Calculated properties

With WC, we obtain for B2 NiAl a DOS near EF (about ±0.4 eV) of 0.442 states/eV per atom.
With HSEsol, we obtain for Ga_i^{0} in Ca3Ga2Ge2 (Immm) (35-atom cell) a DOS near EF (about ±0.4 eV) of 0.225 states/eV per atom.
With optB88-vdW, we obtain for V_Zr^{0} in Hf2Zr2TaS10 (P-3m1) (45-atom cell) a DOS near EF (about ±0.4 eV) of 0.383 states/eV per atom.
With N12, we obtain for Cd_Zn in Mg5AgZn2 (I4/mcm) (12.5% Cd) a DOS near EF (about ±0.4 eV) of 0.326 states/eV per atom.
With r²SCAN, we obtain for Sn_Ir^{0} (5-fold site) in CaIr2Sn2 (P4/nmm) (30-atom cell) a DOS near EF (about ±0.4 eV) of 0.377 states/eV per atom.
Calculations on SrIr2In9 (P6/mmm) with HSE yield a DOS near EF (about ±0.4 eV) of 0.207 states/eV per atom.
With HSE03, we obtain for Ge_i^{0} in La3AgAl3Ge2 (P31m) (27-atom cell) a DOS near EF (about ±0.4 eV) of 0.353 states/eV per atom.
With GGA-PBEsol, we obtain for Ru_Rh^{0} in YRuRh2C (P4/mmm) (30-atom cell) a DOS near EF (about ±0.4 eV) of 0.522 states/eV per atom.